Calculated properties

bare Ru(0001) slab, reaction HfCp(NMe2)3 → Hf(C5H5)(NMe2)2* + NMe2* (HfCp(NMe2)3 = (cyclopentadienyl)tris(dimethylamido)hafnium) at a full inhibitor layer of benzenethiol (bound by PhSH → C6H5* + S* + ½ H2; 1.9 per nm²), 1.57 nm² of surface per supercell by r2SCAN+rVV10 (remark: not checked against measurements; from a constrained structure, not a true saddle; the inhibitors move aside, over an unknown barrier) => transition-state energy relative to the separated reactants 1.02 eV, transition-state energy relative to the adsorbed state 1.97 eV, shift of the transition-state energy by the inhibitor, inhibited less uninhibited surface, each at its best site 3.50 eV